R8 germanium, point defect Hᵢ[0], biaxially strained by +1% in the (0001) plane, supercell of 32 atoms, pure-element chemical potentials by PBE → formation enthalpy 0.52 eV
ZrPtSi₂ (space group Pmc2₁, no. 26), point defect V_Pt[0], relative to the pure elements, supercell of 32 atoms by rVV10 (remark: doubtful: it includes the strain energy of another functional's geometry) → formation enthalpy 1.87 eV
SnGe₁₀Si (space group Pm, no. 6), point defect V_Ge[0] (site 10 of 10), relative to the pure elements, supercell of 24 atoms by SevenNet-0 (machine-learned potential) → formation enthalpy 0.91 eV
TiSnS₃Se (space group P3m1, no. 156), point defect V_S[0] (site 3 of 3), relative to the pure elements, supercell of 24 atoms by PBE+D3(BJ) → formation enthalpy 2.50 eV
Ga5AlAs6 (space group P1), neutral As-on-Ga antisite (site 2 of 5), 24-atom cell, from the pure elements by PBE (remark: doubtful: it includes the strain energy of another functional's geometry) → formation enthalpy 1.99 eV
BaSrNb₂O₆ (space group P4/mmm, no. 123), point defect V_Nb[0], relative to the pure elements, supercell of 30 atoms by MACE-MPA-0 (machine-learned potential) → formation enthalpy 1.69 eV
In3GaSbP3 (space group R3m), neutral Ga vacancy, 32-atom cell, from the pure elements by PBE+D3 (remark: doubtful: it includes the strain energy of another functional's geometry) → formation enthalpy 2.11 eV
ordered Ge₀.₇₅Si₀.₂₅ (space group P4̄m2, no. 115), point defect V_Si[0], in the germanium-rich limit, using a cell of 32 atoms by PBEsol → formation enthalpy 2.72 eV